Calculated properties

Compound, System, Functional, Remark, Result
free-standing (110)-cut membrane of rutile-structured TiO2 (P42/mnm) comprising 6 cationic layers, "2×1 cell, bare, doped with 1 Ge for Ti per 38 Å² cell, dopants in the outermost cation layer", r2SCAN on r2SCAN+rVV10 geometries, not checked against measurements, solution energy (taking up rutile GeO2 and giving off rutile TiO2) 0.232 eV per Ge; ΔE_vac(doped) − ΔE_vac(undoped) with ΔE_vac taken as dopant-side face minus far face 0.02 eV
a free-standing (001) film of 6 cation layers cut from antipolar orthorhombic (Pbca) Hf0.5Zr0.5O2, "indexed on a 10.0 × 5.2 × 5.1 Å cell, Hf and Zr in alternate planes, bare, doped with 1 Ge for Hf per 53 Å² cell, dopants in the second cation layer", r2SCAN on r2SCAN+rVV10 geometries, not checked against measurements, "Ge dissolution energy from rutile-phase GeO2, with monoclinic HfO2 as by-product 0.302 eV per Ge; ΔE_vac(doped) − ΔE_vac(undoped) with ΔE_vac taken as dopant-side face minus far face 0.99 eV"
"free-standing ZrO2 slab (parent phase: monoclinic P21/c, orientation: (001), cation layers: 6)", "2×1 cell, bare, doped with 1 Ge for Zr per 54 Å² cell, dopants in the outermost cation layer", PBEsol on r2SCAN+rVV10 geometries, not checked against measurements, "Ge dissolution energy from rutile-phase GeO2, with monoclinic ZrO2 as by-product -0.560 eV per Ge; ΔE_vac(doped) − ΔE_vac(undoped) with ΔE_vac taken as dopant-side face minus far face -0.20 eV"